## Ti4CdC3 in P63/mmc
DFT (r2SCAN) results
volume: 13 Å³ per atom

## ZnTiF6 in Fm-3m, at a pressure of 4 GPa
DFT (r2SCAN) results
volume: 14 Å³ per atom

## Lu2PN2 in I4/mmm
BEEF-vdW results
volume: 16 Å³ per atom

## TaAg3 in P4/nmm
PET-MAD-S 1.6 (machine-learned potential) results
volume: 18 Å³ per atom

## Mg2ZnAs2 in Ibam, +1.5% uniaxial strain parallel to [001]
DFT (r2SCAN) results
volume: 20 Å³ per atom

## Hf5Bi4 in I4/m, -1.6% biaxial strain in the (001) plane
hybrid DFT (HSE06) results
volume: 26 Å³ per atom

## SrIn2SnO6 in R-3, -0.5% biaxial strain in the (0001) plane
DFT-PBEsol results
volume: 15 Å³ per atom

## B6NP5 in Pmm2
revM06 results
volume: 10 Å³ per atom

## In2Al2PSb3 in R3m
DFT (r2SCAN) results
volume: 30 Å³ per atom

## Ti2InN MAX phase
DFT (r2SCAN) results
volume: 14 Å³ per atom

## ordered Ga0.2Al0.8Sb in I-4m2
DFT (r2SCAN) results
volume: 29 Å³ per atom

## Hg7Al in Fm-3m
SG4 results
volume: 22 Å³ per atom

## SrCuO2 in Cmcm, at a pressure of 15 GPa
DFT (r2SCAN) results
volume: 13 Å³ per atom

## Ta2Al3 in I4/mmm
DFT-PBEsol results
volume: 16 Å³ per atom

## Ag7Ga in Fmmm
DFT-PBEsol results
volume: 17 Å³ per atom

## Cu2ZnGeTe4 in I-4
PBEsol+D3(BJ)+U results
volume: 25 Å³ per atom

## Ti6MnCo in I4/mmm, at 3 GPa
SevenNet-0 (machine-learned potential) results
volume: 15 Å³ per atom

## Ga4PAsSb2 in Amm2, at a pressure of 1.5 GPa
DFT (r2SCAN) results
volume: 24 Å³ per atom

## MoPt3 in P63/mmc
PET-OMat-S (machine-learned potential) results
volume: 16 Å³ per atom

## CrTi2HfN4 in Cmmm, -1% uniaxial strain parallel to [010]
PET-OMat-S (machine-learned potential) results
volume: 10 Å³ per atom

## V4CuNi3 in Fmm2, under biaxial strain of -0.75% in the (001) plane
DFT (r2SCAN) results
volume: 12 Å³ per atom

## MnPd8 in I4/mmm, -1.5% biaxial strain in the (110) plane
DFT-PBEsol results
volume: 14 Å³ per atom

## Pt2FePd in Imm2
EAM (force field) results
volume: 14 Å³ per atom

## ScSeF in Pmmn
HSE06+D3 results
volume: 21 Å³ per atom

## CdAl2O4 in Imma, +4.5% biaxial strain in the (001) plane
hybrid DFT (HSE06) results
volume: 11 Å³ per atom

## CuGaTe2 in Pm
rev-vdW-DF2 results
volume: 26 Å³ per atom

## K2SnI6 in P21/c
PET-OMat-S (machine-learned potential) results
volume: 45 Å³ per atom

## SrIn5O8 in F-43m
DFT-PBEsol results
volume: 15 Å³ per atom

## Sn2PtS6 in C2/m, -1.5% biaxial strain in the (001) plane
PET-OMat-S+D3(BJ) (machine-learned potential) results
volume: 20 Å³ per atom

## La4SnSbTe2 in P2/m
DFT-PBEsol results
volume: 33 Å³ per atom

## Cr3Ru7 in C2/m
SevenNet-0 (machine-learned potential) results
volume: 13 Å³ per atom

## Ni7Mg in Fm-3m, under biaxial strain of +1% in the (001) plane
PET-OMat-S (machine-learned potential) results
volume: 11 Å³ per atom